When SrIrGa6 (space group P4/mmm) is calculated with r2SCAN, the states at Fermi level with spin-orbit coupling is 0.34 per eV per atom.
When Sr2Pt4Zn3Sn (space group P-4m2, tetragonal) is calculated with r2SCAN, the states at Fermi level with spin-orbit coupling is 0.34 per eV per atom.
We ran r2SCAN on Hf5Mn4Ni (space group P4/mmm) and found that its states at Fermi level with spin-orbit coupling is 0.67 per eV per atom and its cohesive energy with spin-orbit coupling is 4.87 eV/atom.
When NiPt3Zn (space group C2/m, monoclinic) is calculated with r2SCAN, the states at Fermi level with spin-orbit coupling is 0.72 per eV per atom and the cohesive energy with spin-orbit coupling is 4.53 eV/atom.
When Sc4Bi2SbAs (space group P2/m) is calculated with r2SCAN+rVV10, the states at Fermi level with spin-orbit coupling is 0.17 per eV per atom.
We ran r2SCAN on Au4BiSb (space group Amm2, orthorhombic) and found that its states at Fermi level with spin-orbit coupling is 0.38 per eV per atom.
We ran r2SCAN+rVV10 on Ba2Pd2Sb (space group C2/c, monoclinic) and found that its states at Fermi level with spin-orbit coupling is 0.52 per eV per atom.
We ran r2SCAN on Ru2MnSn (space group P4/mmm, tetragonal) and found that its states at Fermi level with spin-orbit coupling is 0.47 per eV per atom.
When Ba2BiMgO6 (space group Fm-3m, cubic) is calculated with r2SCAN, the states at Fermi level with spin-orbit coupling is 0.55 per eV per atom.
When RuIr2Cu (space group P4/mmm, tetragonal) is calculated with r2SCAN, the states at Fermi level with spin-orbit coupling is 0.84 per eV per atom and the cohesive energy with spin-orbit coupling is 5.67 eV/atom.
When Mg6InBi (space group P4/mmm, tetragonal) is calculated with r2SCAN, the states at Fermi level with spin-orbit coupling is 0.39 per eV per atom.
When Ti3Ir2CuGaAl2 (space group Amm2, orthorhombic) is calculated with r2SCAN, the states at Fermi level with spin-orbit coupling is 0.30 per eV per atom.
We ran r2SCAN+rVV10 on Ge5AsTe4 (space group I4/mmm, tetragonal) and found that its states at Fermi level with spin-orbit coupling is 0.41 per eV per atom.
When Y6Au2Al (space group Immm, orthorhombic) is calculated with r2SCAN, the states at Fermi level with spin-orbit coupling is 0.92 per eV per atom.
We ran r2SCAN+rVV10 on PdVTe2 (space group Pmna, orthorhombic) and found that its states at Fermi level with spin-orbit coupling is 0.39 per eV per atom.
We ran r2SCAN on Pa2NpO6 (space group P-3m1, trigonal) and found that its states at Fermi level with spin-orbit coupling is 0.50 per eV per atom.